crystal; symmetry; method; result
trigonal AlScSi₂; P3̄m1; r²SCAN; formation energy -0.36 eV per atom
tetragonal ZnNaP; P4/nmm; HSE06; calculated least direct gap 1.75 eV
Ag2P2O7; C2/m; r²SCAN; "largest atomic moment 0.44 μB; magnetisation 0.00 T; lead of parallel spins over the best other order -54 meV per magnetic atom"
orthorhombic FeMgH₄; Cmcm; HSE06; calculated band gap 3.09 eV